H-covered 4H-SiC(11-20), neutral As atom on Si's site, 1.07 nm² cell | r²SCAN+rVV10 (remark: this method missed its lab check) | E(top layer) − E(layer 5), negative if segregation is favourable -0.93 eV | segregation energy from the fifth atomic layer to the second atomic layer (negative if favourable) 0.10 eV | segregation energy, L5 → L3, negative if favored 0.03 eV | segregation energy from the fifth atomic layer to the fourth atomic layer (negative if favourable) 0.00 eV | segregation energy from the fifth atomic layer to the top atomic layer, with that site's H gone to the gas as ½ H2 (negative if favourable) -2.56 eV